1. trigonal KCaBiI6 (space group P312), (0001)-plane biaxial strain: +0.8%: r2SCAN (remark: without LO-TO splitting) maximum zone-center phonon frequency (no LO-TO splitting) 174 1/cm
2. orthorhombic La2Co5NiCu4 (space group Cmmm): HSE06 magnetic moment 0.69 μB/atom
3. tetragonal Rh4Co (space group I4/m): r²SCAN+rVV10 computed band gap E_g 0.00 eV
4. tetragonal Al2SiTe (space group I-42d): PBE0 volume per atom 26.3 A^3/atom
5. Nb2PtNi (space group P4/mmm): HSE06 C33 393.9 GPa, C44 137.9 GPa, Poisson's ratio from the Hill-averaged bulk and shear moduli 0.327
6. monoclinic PbTiO3 (space group P2_1/m), (100)-plane biaxial strain: +3%: r2SCAN strain energy 7.971 meV per atom, average in-plane stress (tensile positive) 2.725 GPa
7. rhombohedral InGa2AlP4 (space group R3m): r2SCAN computed band gap E_g 1.64 eV
8. orthorhombic CuGaAl2 (space group Cmcm): PBEsol volume per atom 15.5 A^3/atom